Computed values

Task: estimate the rev-vdW-DF2//r²SCAN+rVV10 result for the etch step (*CH2)2(*O)SiF + H2O(g) → (*CH2)(*O)SiF(OH) + *CH3 (H2O breaking the Si-C back bond; CH2 in place of two of the site's O neighbours) on α-cristobalite SiO₂(101) with 4.9 ≡Si-OH per nm² (one OH per surface Si bearing it) (A = 1.63 nm² per surface cell) (remark: not checked against measurements).
Answer: adsorption energy before reaction (negative if bound) -0.57 eV and reaction energy (from the separated reactants to the product) -0.41 eV

Q: What does HSE06-D3(BJ)//r²SCAN+rVV10 with a CCSD(T) cluster correction give for the reaction O-H* + AlCl3 → O-AlCl2* + HCl (first ligand exchange) on dimerized silicon (100)-(2×1) whose dimers each carry one hydrogen atom and one OH group, the latter always on the same side of the row (lateral cell size 1.18 nm²) (remark: not checked against measurements)?
A: The adsorption energy before reaction (negative if bound) is -2.05 eV, the reaction energy (from the separated reactants to the separated products) is -1.24 eV, the reaction energy (from the separated reactants to the adsorbed products, before desorption) is -1.68 eV and the desorption energy of the gaseous product is 0.44 eV.